Calculated properties

| Formula | System | Theory | Remark | Result |
|---|---|---|---|---|
| silanol-terminated SiO₂(101) in the α-cristobalite structure, α_OH = 4.9 OH/nm² (single silanols only) | reaction O-H* + SiH3(NiPr2) → O-SiH3* + HNiPr2 (first ligand exchange), 1.63 nm² cell | ωB97M-V//r2SCAN+rVV10 with a CCSD(T) cluster correction | r2SCAN+rVV10 missed its lab check on barriers | activation barrier (from the adsorbed state) 0.36 eV; transition-state energy (relative to the separated reactants) -0.46 eV; reverse barrier (from the adsorbed products) 0.78 eV; overall barrier (largest rise from any state to a later one, desorption included) 0.46 eV |
| H/Si(110) at a coverage of one H on every top-layer Si atom | etch step (*Si)(*SiH)SiF2 + HCl(g) → (*SiH)SiClF2 + *SiH (HCl breaking the Si-Si back bond; once the site has reacted with 1 HF), 1.25 nm² cell | rev-vdW-DF2//r2SCAN+rVV10 | r2SCAN+rVV10 missed its lab check on barriers | activation barrier (from the adsorbed state) 1.76 eV; transition-state energy (relative to the separated reactants) 1.53 eV; reverse barrier 2.93 eV |